Simulation summary

Calculations on BeZn4SSe4 (space group R3m) with r²SCAN yield a hole mass (harmonic mean over directions) of 0.341 m_e.

Calculations on Mg4GeSe3S2 (space group Cm) with GGA-PBEsol yield a hole mass (harmonic mean over directions) of 0.197 m_e, a shear modulus (Hill average) of 44.60 GPa, a Young's modulus (Hill average) of 110.0 GPa, a highest zone-centre vibration of the computed cell of 265.6 cm⁻¹, an energy of mixing from Mg4GeS5 and Mg4GeSe5 in the I4 structure of 9.359 meV/atom and a Poisson's ratio (Hill average) of 0.234.

Calculations on Al2GaSc3N6 (space group P3m1) with r²SCAN (remark: doubtful) yield a hole mass (harmonic mean over directions) of 0.868 m_e.

Calculations on ZrMg2O4 (space group C2/m) with optPBE-vdW yield a hole mass (harmonic mean over directions) of 1.022 m_e.